First-principles data

crystal & symmetry & system & method & computed smallest direct gap [eV] & expt. \\
\hline
GeSc2Te4 & - & nanosheet & GGA-PBEsol & 1.113 & - \\
NbLiO3 & Cc & under 12 GPa & DFT-LDA & 3.572 & NbLiO3 (R3c) at ambient pressure: smallest direct gap = 3.9 eV (single crystal, 298 K, direct transition) \\
ScGe2SbSe5 & P3m1 & - & GW (G0W0 from PBE) & 0.922 & - \\
ordered Ge0.25Si0.75O2 & P3 & - & PBE0@PBE & 7.467 & - \\
GeSi2N4 & Cc & -0.8% [010] uniaxial strain & GFN1-xTB (tight binding) & 3.737 & - \\
AgBiO2 & P63/mmc & - & HSE03 & 2.501 & - \\
rock-salt AgBr & - & under 4 GPa & GFN1-xTB (tight binding) & 3.234 & AgBr (phase not stated) at ambient pressure: smallest direct gap = 4.44 eV (4.2 K, exciton peak plus binding energy, optical absorption) \\
Mg2GeSiN4 & I-4 & at 5 GPa & GGA-PBEsol & 3.520 & - \\
ZrPbN2 & P3m1 & under 4.5 GPa & HSEsol & 1.262 & - \\
PbSi4C5 & P3m1 & - & PBE0 & 2.578 & - \\
TaAlO4 & P2/c & - & HSE06 hybrid DFT & 5.468 & - \\
ordered Mg0.2Cd0.8O & I-4m2 & - & r2SCAN meta-GGA & 0.471 & - \\